Computed values

Task: estimate the HSE06-D3(BJ)//r2SCAN+rVV10 result for the reaction OH* + NH3 → NH2* + H2O (surface group's replacement) on hydroxylated m-HfO2(-111) with 2.3 terminal and 2.3 bridging OH per nm² (1.31 nm² supercell) (remark: not checked against measurements).
Answer: ΔE_ads of the pre-reaction complex (negative when bound) -1.45 eV, ΔE_rxn (separated reactants → separated products) 0.69 eV, E(separated products) − E(separated reactants) at the best site found 0.50 eV, reaction energy from isolated reactants to adsorbed products (before desorption) -0.12 eV and desorption energy of the gas-phase product 0.81 eV

Task: estimate the r2SCAN molecular dynamics result for the recoil ejection of Cl from the surface of SiO2 α-quartz (0001) with 9.7 Q2 silanols per nm², subsequently modified by adding 4.2 HCl per nm² (kick along the outward normal to the Cl atom, which has no covalent bonds to the surface and lies 1.03 Å below the highest atom, 1.44 nm² cell at 0 K) (remark: not checked against measurements; may be off, as the trajectory didn't conserve energy well).
Answer: estimated outward kinetic energy of the ejected HCl after a recoil of 2.07 eV 0.04 eV